With r²SCAN+U, we obtain for Ba2CuF6 [Cmce] an electrons per atom (filled shells, Ba 5p) of 5.9, a band centre from the valence band top (filled shells, Ba 5p) of -9.62 eV, an electrons per atom (filled shells, Cu 3d) of 9.1, a band centre from the valence band top (filled shells, Cu 3d) of -2.81 eV, an electrons per atom (filled shells, F 2p) of 5.8 and a band centre from the valence band top (filled shells, F 2p) of -2.43 eV.